DFT results

Al2In2P3As (Cm), neutral indium monovacancy (site 2 of 2), +0.5% biaxial strain in the (001) plane of the ordered structure, 48-atom supercell, referenced to the pure elements; PET-OMat-S+D3(BJ) (machine-learned potential); formation energy E_f: 4.05 eV
BaSrH4 (P4/mmm), neutral strontium on the barium site, 24 atoms per supercell, pure elements as reference; PBE+D3; formation energy E_f: -0.09 eV